DFT results

the breakup of surface-bound CCCC into adsorbed CCC and a C adatom on the aluminum-terminated (110) face of gamma-phase TiAl was studied in RPBE//rev-vdW-DF2 (remark: not checked against measurements), where its reaction energy relative to isolated adsorbed species, without coadsorbate interactions equals -0.59 eV.
The removal of one surface atom as SiCl2(g) on Si(110)-H surface (one H on each top Si atom) at an adsorbed HCl coverage of 2.4 per nm² (cell area 1.25 nm²) was studied in rev-vdW-DF2//r2SCAN+rVV10 (remark: not checked against measurements; a rebuilt layer, which a real surface needn't reach; an upper bound), where its energy of removal at the most favourable site found, using surface ligands where any are needed equals 1.57 eV.
Within transition-state theory on rev-vdW-DF2//r2SCAN+rVV10, the reaction Ru(EtCp)2 → C14H17Ru* + H* (by C-H scission; Ru(EtCp)2 = bis(ethylcyclopentadienyl)ruthenium) at a full inhibitor layer of (dimethylamino)trimethylsilane (bound by SiMe3(NMe2) → SiC5H14N* + ½ H2; 2.0 per nm²), less one molecule per cell, on clean Mo(110) (1.54 nm² supercell, gas pressure 10 Pa) (remark: not checked against measurements; an unconfirmed saddle; assumes that the H is carried off; with estimated vibrations) is found to have a log10 of net reaction events per site per second at 150 °C, disregarding competing reactions of 4.2, a log10 of net reaction events per site per second at 250 °C, disregarding competing reactions of 4.1 and a log10 of net reaction events per site per second at 350 °C, disregarding competing reactions of 4.1.
the gas-phase reaction HfCpCl3 + cyclo[OSiH2OSiH2OSiH2OSiH2] → Hf(OSiH2OSiH2OSiH2OSiH2(cyclo[CHCHCHCHCH]))Cl3 (second reactant: a molecular model of a siloxane ring of four Si; surface modeled: silica) was studied in PW6B95-D3(BJ)//ωB97X-D3(BJ) (remark: not checked against measurements; the new group bends back onto the metal, which a surface may not allow), where its ΔH_rxn at 298 K equals 59.2 kJ/mol.